DFT results

At the r2SCAN, averaged at 300 K level, InLuS2 in R-3m shows a mean hole effective mass m_h* of 0.33 m_0.
At the a calculation of effective masses (r2SCAN on HSE06's structure, without spin-orbit coupling) level, ZnAl2S4 in Fd-3m shows a mean hole effective mass m_h* of 0.75 m_0, an electron density-of-states effective mass of 0.92 m_0, an effective electron mass m_n* in the direction of lowest mass of 0.45 m_0, a m*_e along the heaviest axis of 0.45 m_0, an interband spacing to the next-higher band at the electron band edge of 0.00 eV and a m*_DOS,h of 5.73 m_0.
According to r2SCAN+rVV10, averaged at 300 K, ZnLuKPo3 in Cmcm has a mean hole effective mass m_h* of 0.31 m_0.
According to a calculation of effective masses (r2SCAN on HSE06+D3's structure, without spin-orbit coupling), CdCaSbBr in P-3m1 has a mean hole effective mass m_h* of 0.63 m_0, an electron density-of-states effective mass of 1.72 m_0, an effective electron mass m_n* in the direction of lowest mass of 0.27 m_0, a m*_e along the heaviest axis of 4.36 m_0, an interband spacing to the next-higher band at the electron band edge of 0.78 eV and a m*_DOS,h of 1.66 m_0.
At the r2SCAN+rVV10, averaged at 300 K level, ordered Sn0.5Ge0.5Se in Pmc2_1 shows a mean hole effective mass m_h* of 0.53 m_0.
According to r2SCAN+rVV10, averaged at 300 K, Mn2SnS3 in P-3m1 has a mean hole effective mass m_h* of 0.51 m_0.
According to r2SCAN+rVV10, averaged at 300 K, TlGeIBr2 in Cm has a mean hole effective mass m_h* of 0.13 m_0.
According to r2SCAN+rVV10, averaged at 300 K, Sn2P2Se6 in R-3 has a mean hole effective mass m_h* of 0.55 m_0.
At the r2SCAN, averaged at 300 K level, CdLiNaO2 in I2_12_12_1 shows a mean hole effective mass m_h* of 5.01 m_0.
According to r2SCAN, averaged at 300 K, Be2CaP2 in P-3m1 has a mean hole effective mass m_h* of 0.35 m_0.
According to r2SCAN+rVV10, averaged at 300 K, Cs2BiGaBr6 in Fm-3m has a mean hole effective mass m_h* of 0.07 m_0.
At the r2SCAN+rVV10, averaged at 300 K level, SnSrN2 in I-42d shows a mean hole effective mass m_h* of 0.92 m_0.